Computed values

At the rev-vdW-DF2 level, the transfer of one oxygen atom from HCOOH* to the surface, leaving CHOH*, on Ru(0001) initially covered with 1.9 Cp rings/nm² (slab cell with a surface area of 1.59 nm²) (remark: this method missed its lab check on clean surfaces' barriers; an adsorbed state may be short-lived) shows a reverse activation energy relative to the separately adsorbed products of 1.29 eV.